According to DFT-r2SCAN, substitutional Y on the Nb site in amorphous NbN (average over sites) (remark: not checked against measurements; a learned potential made the glass; sites were chosen for an easy hop of the host's atom) has a solute–vacancy binding energy for an adjacent Nb vacancy (positive = attraction) of 0.54 eV, an activation barrier for a jump into an adjacent vacant Nb site of 0.61 eV and a vacancy-hop activation energy relative to Nb self-diffusion (migration barrier difference minus binding energy) of -1.35 eV.